When Zr$_6$RhSn (space group Pm$\bar{3}$, No. 200) is calculated with HSE, the electronic DOS in a window of about ±0.4 eV centered on the Fermi energy is 0.871 states/eV per atom.